Q: What does HSE06 on r2SCAN geometries give for an O atom (bonded to 3 Ga; 3.28 Å from the defect) at an O vacancy (charge 0; the missing O was bonded to 1 Ga and 2 Zn; nearest metals Zn at 1.4 Å, Ga at 1.7 Å, Zn at 1.9 Å, Ga at 3.1 Å and Ga at 3.4 Å) in amorphous Ga-Zn oxide (Ga:Zn = 1:1) (remark: such values missed their lab check; a learned potential made the glass)?
A: The oxygen-17 quadrupolar coupling C_Q is 6.10 MHz.